Calculated properties

## CaPbHgO4 (P2/m)
HSE06 hybrid DFT results
computed min. direct gap: 1.69 eV
computed Eg^SOC: 1.38 eV
computed direct band gap with SOC: 1.68 eV

## monoclinic KAl3Si3O10(OH)2 (Cc)
HSE06 hybrid DFT results
computed min. direct gap: 6.74 eV
computed Eg^SOC: 6.70 eV

## Cs2LiGdI6 (Fm-3m)
HSE06 hybrid DFT results
computed min. direct gap: 3.78 eV
computed Eg^SOC: 3.42 eV

## KTlO2 (R-3m)
HSE06 hybrid DFT results
computed min. direct gap: 2.20 eV
computed Eg^SOC: 2.04 eV
computed direct band gap with SOC: 2.16 eV